First-principles data

When GeSb2O6 (P312) is calculated with r²SCAN+rVV10, the total magnetic moment per atom is 0.00 μB per atom.

When cubic YF<sub>3</sub> (Pm-3m, No. 221) is calculated with r²SCAN, the total magnetic moment per atom is 0.00 μB per atom.

When defect chalcopyrite CdAl2Se4 (I-4) is calculated with r²SCAN, the total magnetic moment per atom is 0.00 μB per atom.

We ran GGA-PBEsol on orthorhombic CdCaLi (Imma, No. 74) and found that its total magnetic moment per atom is 0.00 μB per atom.

When ZrNiH (Cmcm) is calculated with r²SCAN, the total magnetic moment per atom is 0.00 μB per atom.

When tetragonal ZnPt<sub>5</sub>Mg<sub>4</sub>Ge<sub>5</sub> (I-4, No. 82) is calculated with r²SCAN, the total magnetic moment per atom is 0.00 μB per atom.

We ran r²SCAN on orthorhombic KCN (Imm2, No. 44) and found that its total magnetic moment per atom is 0.00 μB per atom.

We ran GGA-PBEsol on trigonal VAlO<sub>4</sub> (P3<sub>1</sub>21, No. 152) and found that its total magnetic moment per atom is 0.00 μB per atom.

We ran HSE on tetragonal HgRbBr (P4/nmm, No. 129) and found that its total magnetic moment per atom is 0.00 μB per atom.

When trigonal Rh<sub>2</sub>CeBaP<sub>2</sub> (P-3m1, No. 164) is calculated with GGA-PBE, the total magnetic moment per atom is 0.00 μB per atom.

When rhombohedral InBi<sub>2</sub>LiTe<sub>4</sub> (R-3m, No. 166) is calculated with r²SCAN+rVV10, the total magnetic moment per atom is 0.00 μB per atom.

When rhombohedral BiLiTe<sub>2</sub> (R-3m, No. 166) is calculated with rev-vdW-DF2, the total magnetic moment per atom is 0.00 μB per atom.

When rhombohedral Nb<sub>2</sub>CN (R-3m, No. 166) is calculated with r²SCAN+rVV10, the total magnetic moment per atom is 0.00 μB per atom.

We ran r²SCAN+rVV10 on rhombohedral Bi<sub>2</sub>SeS<sub>2</sub> (R-3m, No. 166) and found that its total magnetic moment per atom is 0.00 μB per atom.

When K6ZnS4 (P63mc, hexagonal) is calculated with r²SCAN+rVV10, the total magnetic moment per atom is 0.00 μB per atom.

We ran r²SCAN+rVV10 on RbB2F7 (P2/c) and found that its total magnetic moment per atom is 0.00 μB per atom.

When cubic MgAs (Fm-3m, No. 225) is calculated with r²SCAN, the total magnetic moment per atom is 0.00 μB per atom.

When orthorhombic Nb<sub>3</sub>Zr (Cmcm, No. 63) is calculated with r²SCAN, the total magnetic moment per atom is 0.00 μB per atom.

We ran r²SCAN+rVV10 on tetragonal AgCsCl<sub>2</sub> (I-4m2, No. 119) and found that its total magnetic moment per atom is 0.00 μB per atom.

When BiCuSe2 (R-3m) is calculated with HSE, the total magnetic moment per atom is 0.00 μB per atom.

When CaMgB4 (P6/mmm) is calculated with r²SCAN, the total magnetic moment per atom is 0.00 μB per atom.

When K3V5O14 (P31m) is calculated with r²SCAN+rVV10, the total magnetic moment per atom is 0.00 μB per atom.

When Mg2Hg2Al (P3) is calculated with r²SCAN, the total magnetic moment per atom is 0.00 μB per atom.

We ran r²SCAN on Th2CoAl3 (R-3m) and found that its total magnetic moment per atom is 0.00 μB per atom.